Simulation summary

[rev-vdW-DF2] reaction TaH2(Cp)* → TaH(Cp)* + H* on Si-terminated TaSi2(10-12): tantalum-hydrogen distance in the activated complex (bond being broken) = 2.49 Å, rigid-slab imaginary frequency at the first-order saddle point, given as a positive number = 292 cm⁻¹, q_ads(TS), net Bader charge = 0.05 e, ΔZPE‡ (forward) = -0.06 eV